SevenNet-0 (machine-learned potential) gives As2CrTa in P-3m1 (remark: doubtful: it relaxed to a cell whose proportions differ from the given one's by over 8%) a formation energy of -0.38 eV per atom.